IrH(CO)4* dissociation to Ir(CO)4* + H* on O/Ir(111) with 7.8 O atoms/nm², lateral cell area: 1.03 nm² / r2SCAN+rVV10//rev-vdW-DF2 (remark: the same calculation in rev-vdW-DF2 missed its lab check on clean surfaces' barriers; the layer rearranges into a higher form than its reference, and a lower one may exist) / apparent activation energy relative to the gas-phase reactant -1.66 eV
hafnium zirconate (Pc, #7), W_Hf–Al_Hf complex, polar orthorhombic phase, Hf and Zr in alternate (001) planes, charge 0, spin 1/2, about C1 symmetry, nucleus: Al with 6 O at 1.89 to 2.13 Å, part of the defect, 3.76 Å from the atom with the most spin / r2SCAN on HSE06 geometries / local spin population from Voronoi analysis 0.000 electrons
TaI5 adsorbed on the CH3CH(CH2)CH3-precovered Al-terminated Al3Ta(110) surface (3.6 CH3CH(CH2)CH3/nm²), lateral cell area: 1.4 nm² / rev-vdW-DF2 (remark: this method missed its lab check on clean surfaces; the layer rearranges into a higher form than its reference, and a lower one may exist; an adsorbed state may be short-lived; it binds differently on the clean surface) / change in adsorbate binding energy from the clean surface (positive = weakened, negative = strengthened) 2.12 eV
In-Zn-O in the amorphous phase (In:Zn at. ratio 5:1), In atom (bonded to 6 O at 2.11 to 2.54 Å), melt-quench model no. 5, without defects / LAK on r2SCAN geometries (remark: such values missed their lab check, which had only other elements; a learned potential made the glass) / C_Q(¹¹⁵In) -251 MHz
one additional Ti atom in an amorphous SiOₓ network with x = 1.5, charge state q = +1, arithmetic mean over cells / r2SCAN (remark: the glass is a bond-switching model; charge or spin leaves the guest in some cells) / total magnetic moment in the initial state of migration 2 Bohr magnetons / shortest interatomic distance to Ti in the initial state of migration 1.95 Å / network deformation energy of the glass in the initial configuration of the diffusion hop 2.77 eV
beta-trisilicon tetranitride (P6_3/m, #176), Si_N–Ge_Si complex, charge +2, spin 1/2, on the N site with 3 Si at a mean 1.74 Å, about Cs symmetry, nucleus: Si with 4 N at 1.73 to 1.74 Å, 4.81 Å from the atom with the most spin, mean of 2 alike / HSE06 (remark: the isotropic part lacks core polarization) / ²⁹Si HFC Axx (principal value of smallest magnitude) -13.6 MHz / middle principal silicon-29 HFC value by magnitude -13.8 MHz / ²⁹Si principal hyperfine coupling constant of largest magnitude -17.7 MHz
one excess Mn atom in hydrogenated a-SiN at 20 at.% H, charge state q = 0, arithmetic mean over cells / PBEsol on r2SCAN geometries (remark: not checked against measurements; the glass is a bond-switching model; a lower path may be missing; the guest binds to a flaw of the glass in some cells) / migration energy barrier to a distance of 10 Å, referenced to the lowest site 2.48 eV
Al/V(110) (single adatom) / transition-state theory on r2SCAN+rVV10 with PBEsol's prefactor (remark: this method missed its lab check on barriers; the slab's magnetism may be an artefact) / k_hop per path along the easiest direction (T = 25 °C) 3.9e+10 s⁻¹ / k_hop per path along the easiest direction (T = 100 °C) 9.2e+10 s⁻¹
bare MgO (100) substrate, C atom (in C5HF6O2; bonded to O and 2 C; one of 2 alike) of reacted hexafluoroacetylacetone (enol) (split into C5HF6O2 (on Mg) and H (on O)), coverage 0.71 × 10¹⁴ cm⁻² / PBEsol ΔSCF on r2SCAN+rVV10 geometries (remark: its lab check passed, but had no case like this; other products may be lower; less sure, as electrons probably drifted into a level that the hole pulls down) / binding energy Eb of the carbon 1s level with respect to the vacuum level of the surface without adsorbates (calibrated to one measured line) 292.07 eV
organosilicate glass (SiCOH) with one methyl group to each Si (modelled as Si22C22O33H66), reaction Si-O + CH3OH → Si-OCH3 + H-O of one molecule with one Si-O bond, at one 1.63 Å bond picked as typical, with the attacked Si bonded to 3 O and 1 C, and the leaving O to 2 Si at an angle of 148° to the bond, before the molecule comes / r2SCAN+rVV10 (remark: the glass is a bond-switching model) / Bader charge on the attacked Si atom 3.15 e / Bader charge of the leaving oxygen -1.65 e
amorphous InGaZnO4 with no adsorbates, band of the antisymmetric C-H stretch of CH3 bonded to Ga (2 modes per cell) at the reacting site after the step AlMe2* → AlMe* + Me* (earlier: AlMe3 monomer dissociates at its bond to Me), A_cell = 1.2 nm² / r2SCAN+rVV10 (remark: one small patch, and a learned potential made the glass; the product may have lower forms) / mean length of the bonds involved in the stretch 1.092 Å / Cartesian IFC between the bonded atoms in the bond direction 30.8 eV/Å²
surface-hydroxylated m-HfO2(001) (7.6 OH_br/nm²), Hf atom (in C11H24HfN3; bonded to 3 N and 5 C, and to O of the surface) of reacted HfCp(NMe2)3 (turned into C11H24HfN3 (with H from the slab, on Hf and O)), coverage 0.95 × 10¹⁴ cm⁻² / PBEsol ΔSCF on r2SCAN+rVV10 geometries (remark: its lab check passed, but had no case like this; other products may be lower; less sure for a transition metal in a compound) / XPS chemical shift of Hf 4f7/2 from the substrate component 0.42 eV